When BaHOBr(010) in Pnma, #62 (8.6 Å thin film) is calculated with DFT (r2SCAN), the E<sub>vac</sub> − E<sub>CBM</sub> is 1.59 eV.
We ran DFT (r2SCAN) on ordered In<sub>0.5</sub>Ga<sub>0.5</sub>Bi(110) in I-42d, #122 (4.6 Å thin film) and found that its E<sub>vac</sub> − E<sub>CBM</sub> is 3.69 eV.
When the (100) surface of NaBGeO4 in I-4 (9.6 Å film) is calculated with vdW-DF-cx, the E<sub>vac</sub> − E<sub>CBM</sub> is 4.25 eV.
When Mg<sub>3</sub>SnSe<sub>4</sub>(100) in I-42m, #121 (6.1 Å thin film) is calculated with hybrid DFT (HSE06), the E<sub>vac</sub> − E<sub>CBM</sub> is 3.96 eV.
We ran r²SCAN+SOC on Pb<sub>3</sub>S<sub>2</sub>Se(010) in Immm, #71 (12.0 Å thin film) and found that its E<sub>vac</sub> − E<sub>CBM</sub> is 3.52 eV.
When CaAlSiH(11-20) in P3m1, #156 (4.1 Å thin film) is calculated with AM05, the E<sub>vac</sub> − E<sub>CBM</sub> is 3.45 eV.
When a sheet of CaMnCl6 is calculated with DFT (r2SCAN), the E<sub>vac</sub> − E<sub>CBM</sub> is 6.25 eV.
We ran DFT-LDA on the (001) surface of GaAlP2 in P2/m (19.4 Å film) and found that its E<sub>vac</sub> − E<sub>CBM</sub> is 4.18 eV.
When the (010) surface of Pb2SeTe in C2/m (4.4 Å film) is calculated with DFT-LDA, the E<sub>vac</sub> − E<sub>CBM</sub> is 3.75 eV.
When SrCuTaS<sub>4</sub>(010) in P2<sub>1</sub>/m, #11 (8.3 Å thin film) is calculated with hybrid DFT (HSE06), the E<sub>vac</sub> − E<sub>CBM</sub> is 3.27 eV.
We ran r²SCAN+D4 on Sr<sub>2</sub>CdTeO<sub>6</sub>(010) in C2/m, #12 (8.6 Å thin film) and found that its E<sub>vac</sub> − E<sub>CBM</sub> is 4.42 eV.
We ran TASK on a (110) thin film of Ba<sub>2</sub>AuP (film thickness ~8 Å, plane indexed on the ordered lattice, Sb replacing the outermost P atoms) and found that its E<sub>vac</sub> − E<sub>CBM</sub> is 1.96 eV.